DFT results

crystal & functional & remark & result \\
\hline
a-Si$_{0.63}$Al$_{0.37}$O$_{1.232}$N$_{0.389}$ & r2SCAN with HSE06's shift & a learned potential made the glass & computed Tauc gap 5.71 eV; RI at 633 nm 1.666 \\
amorphous As31Te50Se19 & r2SCAN+rVV10 & a learned potential made the glass & mass density 5.207 g/cm³; elastic modulus 18.3 GPa; average atomic coordination 2.41; bond length (mean) 2.623 Å; ΔE$_f$ 0.0766 eV atom⁻¹ \\
amorphous 42.9La$_2$O$_3$-41.4TiO$_2$-15.7SiO$_2$ (mol%) & r2SCAN+rVV10 & a learned potential made the glass & mass density 5.410 g/cm³; elastic modulus 87.8 GPa; average cation coordination number 6.39; bond length (mean) 2.307 Å; ΔE$_f$ -3.60 eV atom⁻¹ \\
W$_{40}$Ti$_{32}$Zr$_{28}$ metallic glass & r²SCAN & a learned potential made the glass & mass density 10.31 g/cm³; average atomic coordination 12.6; bond length (mean) 2.984 Å; ΔE$_f$ 0.205 eV atom⁻¹ \\
amorphous 38.3Y$_2$O$_3$-43.8HfO$_2$-18Ta$_2$O$_5$ (mol%) & r²SCAN & a learned potential made the glass & static dielectric constant 18.4 \\
amorphous 40WO$_3$-60TeO$_2$ (mol%) & r²SCAN & a learned potential made the glass & static dielectric constant 23.6 \\
amorphous Sb18Ge12Te70 & r2SCAN with HSE06's shift & a learned potential made the glass & RI at 1550 nm 5.050 \\
amorphous 70.1HfO$_2$-22.7Y$_2$O$_3$-7.1Al$_2$O$_3$ (mol%) & r2SCAN with HSE06's shift & a learned potential made the glass & computed Tauc gap 5.49 eV; RI at 633 nm 2.030 \\
amorphous 75.7TiO$_2$-18.3Ga$_2$O$_3$-5.9GeO$_2$ (mol%) & r²SCAN & a learned potential made the glass & static dielectric constant 21.1 \\
a-Sb$_{22}$Ge$_{14}$Te$_{64}$ & r2SCAN with HSE06's shift & a learned potential made the glass & RI at 1550 nm 4.895 \\
amorphous 71.9SnO$_2$-12.4Al$_2$O$_3$-10.1SiO$_2$-5.6ZrO$_2$ (mol%) & r2SCAN+rVV10 & a learned potential made the glass & mass density 5.648 g/cm³; elastic modulus 137 GPa; average cation coordination number 5.54; bond length (mean) 2.000 Å; ΔE$_f$ -2.22 eV atom⁻¹ \\
amorphous Ge5Te52Se43 & r2SCAN+rVV10 & a learned potential made the glass & mass density 5.141 g/cm³; elastic modulus 15.1 GPa; average atomic coordination 2.23; bond length (mean) 2.610 Å; ΔE$_f$ 0.0649 eV atom⁻¹ \\